We ran r2SCAN+SOC on In2B4As3Bi3 in P3m1 and found that its volume is 22 Å³ per atom.
We ran DFT-r2SCAN on TaW2B6 in R-3m (ε = -1.5% along [11-20], all other strain components zero) (remark: without LO-TO splitting) and found that its ω_max(Γ) is 931 cm-1.
When Rh4Pt in I4/m is calculated with DFT-r2SCAN, the mean density of states in a window of roughly ±0.2 eV centred on EF is 1.385 states/eV per atom.
When In4Ga2As3Sb3 in P3m1 (ε_[1-100] = +1%, uniaxial) is calculated with DFT (LDA), the volume is 29 Å³ per atom.